DFT results

Q: What does rev-vdW-DF2 give for the reaction SiCl2OCH(CH3)2* → SiClOCH(CH3)2* + Cl* on Si-terminated C54-TiSi2(111) (remark: not checked against measurements)?
A: The reaction energy with each species adsorbed separately is 0.33 eV.

Task: estimate the r2SCAN+rVV10//rev-vdW-DF2 result for CH<sub>3</sub>C(O)CHCCH<sub>2</sub>* → CH<sub>3</sub>C(O)CHCCH* + H* on Mo(321) (remark: not checked against measurements).
Answer: reaction energy with each species adsorbed separately -0.99 eV

Q: What does rev-vdW-DF2//r2SCAN+rVV10 give for the reaction toluidine → C7H8N* + H* (by C-H scission; toluidine = p-toluidine) on bare (111) face of copper (0.88 nm² periodic slab model) (remark: not checked against measurements)?
A: The energy of the adsorbed products relative to the separated reactants is -0.17 eV.

Q: What does optB88-vdW//rev-vdW-DF2 give for *H<sub>2</sub>O → *OH + *H on Mo<sub>5</sub>Si<sub>3</sub>(110) (Si-terminated) (remark: not checked against measurements)?
A: The reaction energy with each species adsorbed separately is -1.12 eV.

Task: estimate the rev-vdW-DF2 result for the reaction AlH2F* → AlH2* + F* on Al-terminated RuAl(100) (remark: this method puts whole depositions too far uphill).
Answer: reaction energy with each species adsorbed separately 0.30 eV

Task: estimate the rev-vdW-DF2 result for H<sub>2</sub>(ads) → 2 H(ads) on W(110) (remark: not checked against measurements).
Answer: reaction energy with each species adsorbed separately -1.03 eV

Q: What does r2SCAN+rVV10//rev-vdW-DF2 give for scission of chemisorbed SiCl<sub>2</sub>OH into adsorbed SiCl<sub>2</sub> and adsorbed OH on CsCl-type RuSi(110) with Ru/Si termination (remark: not checked against measurements)?
A: The reaction energy with each species adsorbed separately is 0.93 eV.

Q: What does ωB97M-V//r2SCAN+rVV10 give for the reaction O-H* + Hf(NMe2)4 → O-Hf(NMe2)3* + HNMe2 (Hf(NMe2)4 = tetrakis(dimethylamido)hafnium) at a full inhibitor layer of 1,3-diisopropylimidazol-2-ylidene (bound by IiPr + H* → C9H17N2*; 0.7 per nm²) on OH-terminated amorphous SiO<sub>2</sub> (4.1 OH nm⁻²) (1.45 nm² periodic slab model) (remark: not checked against measurements; one patch of a glass that a learned potential made; the slab has a lower form)?
A: The energy of the adsorbed products relative to the separated reactants is -2.37 eV and the ΔE, separated reactants → separated products is -1.62 eV.

Task: estimate the optB88-vdW//rev-vdW-DF2 result for loss of one H atom from adsorbed SiHF to the surface, forming SiF* and H*, on Si-terminated MoSi<sub>2</sub>(112) in the tetragonal phase (remark: not checked against measurements; the surface itself rearranges).
Answer: reaction energy with each species adsorbed separately -0.03 eV

Q: What does rev-vdW-DF2//r2SCAN+rVV10 give for the reaction [C2H5S]* + HfCl4 → Cl* + [C2H5S]HfCl3 at a full inhibitor layer of ethanethiol (bound by EtSH → C2H5S* + ½ H2; 6.3 per nm²), less one molecule per cell, on bare Ru(0001) (1.57 nm² cell) (remark: not checked against measurements)?
A: The ΔE, separated reactants → separated products is 1.27 eV.

Q: What does RPBE//rev-vdW-DF2 give for the reaction B2* → 2 B* on Si-terminated NiSi2(111) (remark: not checked against measurements)?
A: The reaction energy with each species adsorbed separately is 0.99 eV.

Task: estimate the optB88-vdW//rev-vdW-DF2 result for the reaction Al(iPr-amd)* → Al* + iPr-amd* on Al-terminated θ-CuAl2(001) (iPr-amd: N,N'-diisopropylacetamidinate) (remark: this method puts whole depositions too far uphill).
Answer: reaction energy with each species adsorbed separately -0.37 eV

Q: What does rev-vdW-DF2 on r2SCAN+rVV10 geometries give for the reaction Ca-O + H2O → Ca-OH + H-O of one molecule with one Ca-O bond in amorphous CaMgSi2O6 (at one 2.36 Å bond picked as typical, with the attacked Ca bonded to 6 O, and the leaving O to 1 Si, 1 Mg and 1 Ca at angles of 104° and 129° to the bond) (remark: the same calculation in r2SCAN+rVV10 missed its lab check on reaction energies; a learned potential made the glass; other bonds change too; the search is unsure in glasses with a metal; the attacked bond doesn't fully break)?
A: The E(product) − E(empty glass) − E(free molecule) is 0.79 eV.

Task: estimate the rev-vdW-DF2 result for the reaction Ir(CH2CHCH2)2* + O* → Ir(CH2CHCH2)(CH2CHCH)* + OH* on Ir(211) (remark: this method puts whole depositions too far uphill).
Answer: reaction energy with each species adsorbed separately -0.11 eV

Task: estimate the optB88-vdW//rev-vdW-DF2 result for the reaction SiN(CH3)2* + H* → HN(CH3)2* + Si* on Si-terminated NbSi2(10-12) (remark: not checked against measurements).
Answer: reaction energy with each species adsorbed separately 0.38 eV

Q: What does r2SCAN+rVV10 give for the etch step (*Si)SiH3 → *SiH + SiH2(g) (SiH2 leaving; once the site has reacted with 2 H2) on Si(100)-(2×1), with one H on each dimer atom (1.18 nm² cell) (remark: this method missed its lab check on desorption; may include the relief of strain in an etched pit)?
A: The reaction energy for infinitely separated products is 2.81 eV.

Q: What does rev-vdW-DF2 give for Ti(CH<sub>3</sub>NCH<sub>2</sub>)* dissociation to Ti* + CH<sub>3</sub>NCH<sub>2</sub>* over Si/Ti-terminated Ti<sub>5</sub>Si<sub>3</sub>(0001) (remark: this method puts whole depositions too far uphill; the program warned about an electronic state)?
A: The reaction energy with each species adsorbed separately is 0.24 eV.

Q: What does RPBE//rev-vdW-DF2 give for the ligand dissociation step on Al-terminated gamma-TiAl(110) (Al(N(CH<sub>3</sub>)<sub>2</sub>)(CH<sub>3</sub>)* → Al(CH<sub>3</sub>)* + N(CH<sub>3</sub>)<sub>2</sub>*) (remark: this method puts whole depositions too far uphill)?
A: The reaction energy with each species adsorbed separately is 0.19 eV.

Q: What does rev-vdW-DF2//r2SCAN+rVV10 give for the reaction BH3(g) + H* → BH2* + H2(g) (exchange with a surface group; the two bonds swap partners) at a surface Si atom on H-covered Si(001)-2×1, with one Ge atom just under the site (2.36 nm² simulation cell) (remark: not checked against measurements; other bonds change too)?
A: The energy of reaction between isolated reactants and isolated products is -0.25 eV.

Q: What does ωB97M-V//r2SCAN+rVV10 give for the reaction [C4H9S]* + Hf(MeCp)2Me2 → Me* + [C4H9S]Hf(MeCp)2Me (Hf(MeCp)2Me2 = dimethylbis(methylcyclopentadienyl)hafnium) at a full inhibitor layer of butanethiol (bound by BuSH + OH* → C4H9S* + H2O; 3.3 per nm²) on OH-terminated amorphous HfO<sub>2</sub> (6.7 OH nm⁻²) (1.19 nm² periodic slab model) (remark: not checked against measurements; one patch of a glass that a learned potential made; the separated products may be too high)?
A: The ΔE, separated reactants → separated products is 0.41 eV.

Task: estimate the r2SCAN+rVV10//rev-vdW-DF2 result for the reaction cyclo[C(CH2CH3)(SiH3)CHCHCHCH]* → cyclo[C(CH2CH3)(SiH2)CHCHCHCH]* + H* on Ni/Si-terminated NiSi(010) (axes b < a < c) (remark: not checked against measurements).
Answer: reaction energy with each species adsorbed separately -0.55 eV

Task: estimate the rev-vdW-DF2 result for the reaction CH3N(CH3)CHCH2* → CH3N(CH3)CCH2* + H* on Al/Ni-terminated NiAl(110) (remark: not checked against measurements).
Answer: reaction energy with each species adsorbed separately 0.07 eV

Q: What does r2SCAN+rVV10 give for the reaction N-H* + Mo(NMe2)4 → N-Mo(NMe2)3* + HNMe2 (Mo(NMe2)4 = tetrakis(dimethylamido)molybdenum) on AlN(0001) with three NH<sub>2</sub> and one NH<sub>3</sub> per four surface Al atoms (1.00 nm² periodic slab model) (remark: not checked against measurements; a structure isn't fully relaxed; its electronic state is in doubt; the polar slab has an unscreened field)?
A: The energy of the adsorbed products relative to the separated reactants is -0.70 eV and the energy required to desorb the gaseous product is 0.41 eV.

Q: What does r2SCAN+rVV10 give for the reaction C=C + HF → C(F)-CH of one molecule with one C=C bond in hydrogenated amorphous carbon (a-C:H, 36 at.% H, C<sub>96</sub>H<sub>54</sub> cell) (at one 1.32 Å bond picked as typical, with the attacked C bonded to 3 C, and the double bond's other C to 3 C at angles of 116° and 126° to the bond) (remark: this method missed its lab check on reaction energies; the glass is a bond-switching model)?
A: The E(product) − E(empty glass) − E(free molecule) is 0.49 eV.